Calculated properties

formula  case  functional  remark  standard deviation of the full EPR spectrum due to In, Ga and H hyperfine splittings [mT]  overall ESR hyperfine broadening from In, Ga and H nuclei (standard deviation σ, single dominant nucleus excluded) [mT]  spin participation ratio (as a fraction of a cell of about 160 atoms)
amorphous In-Ga-Zn oxide (In:Ga:Zn = 5:1:6)  O vacancy (charge +1; the missing O was bonded to 1 In, 1 Ga and 2 Zn; nearest metals Ga at 1.9 Å, In at 2.0 Å, Zn at 2.0 Å, Zn at 2.8 Å and Zn at 2.9 Å)  HSE06 on r²SCAN geometries  not checked against measurements; a learned potential made the glass; it may ionize in a larger cell; this form is never the stable one in HSE06  259.6  18.8  0.053
non-crystalline Ga-Zn oxide of metal composition Ga:Zn = 1:1  O vacancy holding one H (charge 0; as H on metal; the missing O was bonded to 1 Ga and 3 Zn; nearest metals Zn at 1.7 Å, Zn at 2.0 Å, Ga at 2.2 Å, Zn at 2.3 Å and Ga at 3.3 Å)  r2SCAN meta-GGA  not checked against measurements; a learned potential made the glass; this form is never the stable one in HSE06  82.0  0.9  0.040